| crystal | symmetry | case | theory | remark | result | expt. |
|---|---|---|---|---|---|---|
| hexagonal MnNiGe | - | uniaxial strain ε = +1.5% along [1$\bar{1}$00] | MACE-MPA-0 (machine-learned potential) | - | mean atomic volume 13.1 A^3/atom | - |
| ZnCd$_{2}$ | I4/mcm, tetragonal | - | LDA | - | mean density of states in a window of roughly ±0.2 eV centred on E$_{F}$ 0.294 states/eV per atom | - |
| SnGe$_{2}$N$_{4}$ | R3m, rhombohedral | (0001)-plane biaxial strain: +2.4%, cell clamped out of plane | PET-MAD-S 1.6 (machine-learned potential) | - | E$_{strained}$ − E$_{unstrained}$ 19.76 meV per atom; mean in-plane stress (negative in compression) 11.32 GPa | - |
| NbCu | R$\bar{3}$m, rhombohedral | - | GGA-PBEsol | - | mean atomic volume 14.9 A^3/atom | - |
| rutile MnF2 | P42/mnm | +2.4% biaxial strain in the (001) plane | GGA-PBEsol | not the ground state | perpendicular strain ε$_{⊥}$ along the (001) normal -2.194 % | - |
| chalcopyrite lithium indium telluride | - | - | GGA-PBE | - | calculated min. direct gap 1.415 eV | band gap 1.46 eV (chalcopyrite) |
| L12 Ni3Pt | Pm-3m | - | GGA-PBE | - | mean density of states in a window of roughly ±0.2 eV centred on E$_{F}$ 1.572 states/eV per atom; spin polarization ratio near the Fermi energy -65.65 %; largest atomic spin magnetic moment 0.723 μB | - |
| GaBAs$_{2}$ | R3m, rhombohedral | +3% (0001) biaxial strain | PET-OMAD-S (machine-learned potential) | - | mean atomic volume 18.8 A^3/atom | - |
| TaMo | Cmmm, orthorhombic | - | EAM (force field) | - | modulus of rigidity (Hill average) 92.48 GPa; E$_{Hill}$ 244.9 GPa; Poisson's ratio from the Hill-averaged bulk and shear moduli 0.324; longitudinal sound velocity v$_{l}$ (polycrystalline) 5.069 km/s; v$_{t}$ (polycrystal) 2.587 km/s; elastic Debye temperature θ$_{D}$ 338.0 K | - |
| shandite-type Ni$_{3}$Pb$_{2}$Se$_{2}$ | - | -1.5% (10$\bar{1}$0) biaxial strain | GGA-PBEsol | - | mean density of states in a window of roughly ±0.2 eV centred on E$_{F}$ 0.545 states/eV per atom; E$_{strained}$ − E$_{unstrained}$ 2.670 meV per atom; mean in-plane stress (negative in compression) -1.558 GPa | - |
| Se$_{5}$S | P1, triclinic | uniaxial strain ε = -2% along [001] | rev-vdW-DF2 | - | CBM effective mass 0.15 m₀ | - |
| GaScAl2O6 | R3 | -2.25% biaxial strain in the (0001) plane | AM05 | - | CBM effective mass 0.48 m₀ | - |